Compound; Case; Theory; Remark; Result
otherwise H-terminated Si(001)-(2×1); reaction GeH3SiH3(g) → GeH3* + SiH3* (dissociative adsorption) at neighbouring atoms of two dimers in one row (bare Si and bare Si), 2.36 nm² surface cell; RPBE//r2SCAN+rVV10; r2SCAN+rVV10 missed its lab check on barriers; "transition-state energy relative to the adsorbed state 0.35 eV; transition state energy with respect to the isolated reactants 0.47 eV; maximum uphill energy along the reaction pathway, from any state to any later one 0.47 eV"
bare anatase TiO2(101); "reaction SiCl3* → SiCl2* + Cl* (further dissociation; following Si2Cl6 → SiCl3* + SiCl3*; the grafted Si is bonded to one O of the surface; SiCl3 = trichlorosilyl), 1.16 nm² cell"; rev-vdW-DF2//r2SCAN+rVV10; "not checked against measurements; other bonds change too"; "forward barrier from the beginning of the reaction path 1.53 eV; reverse reaction barrier 1.44 eV"
otherwise clean Ge(001)-2×1; "reaction SnH2* → Sn* + H2(g) (elimination from an adsorbed fragment; the group's H leaves with one of its own H atoms) bridging the two atoms of one dimer (Ge and Ge), 2.56 nm² cell"; RPBE//r2SCAN+rVV10; "not checked against measurements; the surface rearranged as it relaxed"; "forward barrier from the beginning of the reaction path 0.75 eV; ΔE‡_rev (adsorbed products) 0.89 eV"
a-Hf2Si2O5N2; reaction Si-O + HBr → Si-Br + H-O of one molecule with one Si-O bond, at the bond with the lowest TS energy found; PBE0-D3(BJ) on r2SCAN+rVV10 geometries; "barely checked against measurements; a learned potential made the glass; probably about 0.2 eV too low, to judge by coupled cluster on molecules; the search is unsure in glasses with a metal; the molecule may have easier ways to react; the attacked bond doesn't fully break; includes the molecule's move from another atom, where it may react more easily"; barrier to reaction from the molecule's energetically most favourable state beside the bond 0.38 eV
Si(110) surface with all other surface sites capped by H; reaction CH3* + H* → CH4(g) (recombinative desorption) at two top atoms that face each other across a trough (Ge-CH3 and Ge-H), 1.25 nm² surface cell; HSE06-D3(BJ)//r2SCAN+rVV10; "r2SCAN+rVV10 missed its lab check on barriers; a state with two lone dangling bonds may have a lower, spin-polarized form"; "forward barrier from the beginning of the reaction path 2.48 eV; ΔE‡_rev (adsorbed products) 1.21 eV"
amorphous Ta3N5; reaction Ta-N + H2 → Ta-H + H-N of one molecule with one Ta-N bond, at the bond with the lowest transition state found; rev-vdW-DF2 on r2SCAN+rVV10 geometries; "barely checked against measurements; a learned potential made the glass; probably about 0.2 eV too low, to judge by coupled cluster on molecules; the search is unsure in glasses with a metal; the attacked bond doesn't fully break"; barrier to reaction from the molecule's energetically most favourable state beside the bond 0.21 eV
(0001) surface of β-Si3N4 covered with NH2 (6.0 nm⁻²) and NH (6.0 nm⁻²); "reaction Ga-N-H* + Ti(NMe2)4 → Ga-N-Ti(NMe2)3* + HNMe2 (next cycle's ligand exchange; following N-H* + GaMe3 → N-GaMe2* + CH4 and then N-GaMe2* + NH3 → N-GaMe(NH2)* + CH4 and then N-GaMe(NH2)* + NH3 → N-Ga(NH2)2* + CH4; the grafted Ga is bonded to one N and one NH2 of the surface), 1.50 nm² supercell"; RPBE//r2SCAN+rVV10; r2SCAN+rVV10 missed its lab check on barriers; "transition-state energy above the adsorbed reactants 0.86 eV; E_TS relative to the separated reactants 1.79 eV; ΔE‡_rev (adsorbed products → TS) 0.72 eV; effective activation barrier E_eff (maximum height of any state above any preceding state, desorption included) 1.79 eV"
bare InP(110); etch step HCl(g) → Cl (on 1 In) + H (on 1 P) (HCl splitting its H-Cl bond, starting over In and P), 1.47 nm² cell; r2SCAN+rVV10; "not checked against measurements; no saddle was found; the barrier from the intact adsorbed state is unknown"; forward barrier from the starting geometry of the path 0.00 eV
hydroxylated (101) surface of α-cristobalite SiO2, 4.9 OH nm⁻², all single silanols; reaction O-H* + AlCl3 → O-AlCl2* + HCl (first ligand exchange), 1.63 nm² surface cell; ωB97M-V//r2SCAN+rVV10 with a CCSD(T) cluster correction; "r2SCAN+rVV10 missed its lab check on barriers; a lower path may exist"; "activation barrier, largest rise from a minimum to a saddle 0.70 eV; reverse barrier (largest rise from a minimum to a saddle) 0.71 eV"
bare Si(001)-(2×1) surface, biaxial strain −3.0%; "reaction Sb (second layer) + Si (top layer) → Sb (top layer) + Si (second layer) (direct exchange between the top two layers; the two bonded atoms swap places directly, with no adatom or vacancy to help), 2.22 nm² surface cell"; rev-vdW-DF2//r2SCAN+rVV10; "not checked against measurements; may be too high, as neighbouring dimers tilt alike at a saddle"; activation barrier, largest rise from a minimum to a saddle 0.40 eV
hydroxylated wurtzite ZnO(0001), with 5.6 bridging OH per nm²; "reaction O-ZnMe* + H2O → O-Zn(OH)* + CH4 (co-reactant's ligand exchange; following O-H* + ZnMe2 → O-ZnMe* + CH4; the grafted Zn is bonded to one O and one OH of the surface), 1.08 nm² cell"; rev-vdW-DF2//r2SCAN+rVV10; "r2SCAN+rVV10 missed its lab check on barriers; a lower path may exist; the barrier may be largely the molecule's release from another site; the polar slab has an unscreened field"; "transition-state energy relative to the adsorbed state 1.36 eV; transition state energy with respect to the isolated reactants 0.28 eV; ΔE‡_rev (adsorbed products) 1.12 eV"
bare Si0.75Ge0.25(001)-2×1 surface, epitaxially strained to silicon (−1.0%); reaction Pb (adatom) + Si (top layer) → Pb (top layer) + Si (adatom) (an adatom's exchange into the top layer), 2.36 nm² surface cell; HSE06-D3(BJ)//r2SCAN+rVV10; "not checked against measurements; a structure isn't fully relaxed; one random arrangement of the alloy"; "activation energy barrier (E_a) 1.50 eV; reverse reaction barrier 1.11 eV"
otherwise H-covered cubic SiC(001)-2×1 (3C polytype); "reaction C2H5* → H* + C2H4(g) (β-hydride elimination; the group's β H atom goes to the Si atom that bore the alkyl) at the two atoms of one dimer (Si-C2H5 and Si-H), 1.52 nm² surface cell"; HSE06-D3(BJ)//r2SCAN+rVV10; "not checked against measurements; a lower path may exist; other bonds change too"; "activation energy barrier (E_a) 3.67 eV; ΔE‡_rev (adsorbed products) 0.68 eV"
amorphous HfF4; ligand transfer F* + SOCl2 → Cl* + SOFCl, which hands Cl to a top Hf atom (originally bonded to 6 F), 1.39 nm² surface cell; HSE06-D3(BJ)//r2SCAN+rVV10; "r2SCAN+rVV10 missed its lab check on barriers; a lower path may exist; one site of one small amorphous model; the barrier may be largely the molecule's release from another site"; "ΔE‡ relative to the adsorbed state 1.00 eV; TS energy relative to separated reactants 0.01 eV; barrier for the reverse step, starting from the adsorbed products 0.22 eV; max_(i<j) (E_j − E_i) along the reaction path, including desorption 1.08 eV"
clean MgO(100); etch step CF4(g) → CF3 (on 1 Mg and 1 O) + F (on 1 Mg), with the surface's Mg-O parted (CF4 breaking its C-F bond), 1.41 nm² surface cell; rev-vdW-DF2//r2SCAN+rVV10; "not checked against measurements; a lower path may exist"; "intrinsic activation barrier (referenced to the adsorbed reactants) 2.11 eV; barrier height relative to the separated reactants 1.93 eV; activation energy of the reverse reaction 2.40 eV; largest energy rise from any state to a later one on the reaction profile (overall barrier) 2.11 eV"
adsorbate-free Pt(111); "reaction SiH2Cl* → SiH2* + Cl* (further dissociation; following SiH2Cl2 → SiH2Cl* + Cl*; the grafted Si is bonded to one Pt of the surface), 1.07 nm² surface cell"; r2SCAN+rVV10; "not checked against measurements; its electronic state is in doubt"; "activation energy barrier (E_a) 0.41 eV; reverse reaction barrier 0.34 eV"
5-fold site on the ScF3(100) surface; "ligand transfer F* + TiCl4 → Cl* + TiFCl3, which hands Cl to a top Sc atom (originally bonded to 5 F; already with 1 Cl in place of as many F), 1.62 nm² surface cell"; r2SCAN+rVV10; "this method missed its lab check on barriers; a higher saddle may lie on the way; a lower path may exist; other bonds change too; the products lie above the transition state; the saddle covers only part of the step"; "ΔE‡ relative to the adsorbed state 0.09 eV; TS energy relative to separated reactants -1.17 eV; max_(i<j) (E_j − E_i) along the reaction path, including desorption 1.64 eV"
clean (110) surface of GaAs strained in-plane by +3.0%; "reaction AsH3(g) → AsH2* + H* (dissociative adsorption; AsH2 goes to the Ga atom and H to the As atom) at two bonded surface atoms (bare Ga and bare As), 1.44 nm² surface cell"; ωB97M-V//r2SCAN+rVV10; r2SCAN+rVV10 missed its lab check on barriers; "transition-state energy relative to the adsorbed state 1.42 eV; transition state energy with respect to the isolated reactants 0.76 eV; reverse reaction barrier 1.58 eV"
hydroxylated monoclinic HfO2(-111) with 2.3×10¹⁴ cm⁻² terminal and 2.3×10¹⁴ cm⁻² bridging OH groups; reaction O-H* + Sb(NMe2)3 → O-Sb(NMe2)2* + HNMe2 (first ligand exchange), 1.31 nm² surface cell; ωB97M-V//r2SCAN+rVV10; "r2SCAN+rVV10 missed its lab check on barriers; the barrier may be largely the molecule's release from another site"; "transition-state energy relative to the adsorbed state 0.45 eV; transition state energy with respect to the isolated reactants -1.38 eV; ΔE‡_rev (adsorbed products) 0.57 eV; ΔE‡_overall, largest rise from any state to a subsequent one, desorption step included 0.45 eV"
adsorbate-free Cu(111); "reaction NH2* → NH* + H* (ligand's decomposition on a metal; following NH3 → NH2* + H), 0.88 nm² surface cell"; rev-vdW-DF2//r2SCAN+rVV10; not checked against measurements; "activation energy barrier (E_a) 1.43 eV; reverse reaction barrier 0.86 eV"
otherwise clean (110)-oriented InAs surface; reaction Cl* + H* → HCl(g) (recombinative desorption) at two top atoms that face each other across a trough (In-Cl and As-H), 1.57 nm² surface cell; ωB97M-V//r2SCAN+rVV10; r2SCAN+rVV10 missed its lab check on barriers; "activation energy barrier (E_a) 0.71 eV; ΔE‡_rev (adsorbed products) 0.09 eV; ΔE‡_overall, largest rise from any state to a subsequent one, desorption step included 1.05 eV"
hydroxylated α-Al2O3 (0001) with a bridging OH density of 15.3 nm⁻²; reaction O-H* + SiI4 → O-SiI3* + HI (first ligand exchange), 1.37 nm² supercell; RPBE//r2SCAN+rVV10; r2SCAN+rVV10 missed its lab check on barriers; "transition-state energy above the adsorbed reactants 1.65 eV; E_TS relative to the separated reactants 1.91 eV; E_a,rev from an intermediate 2.06 eV; effective activation barrier E_eff (maximum height of any state above any preceding state, desorption included) 1.91 eV"
clean AlN(10-10); etch step CH2F2(g) → CH2 (on 1 N) + 2 F (each on 1 Al), with the surface's Al-N formed, and Al-N parted (CH2F2 breaking its C-F bond), 0.93 nm² surface cell; RPBE//r2SCAN+rVV10; "not checked against measurements; crowded by its periodic images"; "intrinsic activation barrier (referenced to the adsorbed reactants) 0.64 eV; barrier height relative to the separated reactants 0.48 eV; activation energy of the reverse reaction 5.21 eV"